Formula; System; Theory; Remark; Nuclear quadrupole coupling constant C_Q of ⁷¹Ga [MHz]
InGaZnO4 in the amorphous state; "Ga atom (bonded to 5 O; 3.73 Å from the defect) at an O vacancy (charge +2; the missing O was bonded to 3 In and 1 Zn; nearest metals In at 2.1 Å, Zn at 2.2 Å, In at 2.4 Å, In at 2.9 Å and Ga at 3.0 Å)"; HSE06 on r2SCAN geometries; "such values missed their lab check; a learned potential made the glass; the sign means little, as η is near 1"; -23.1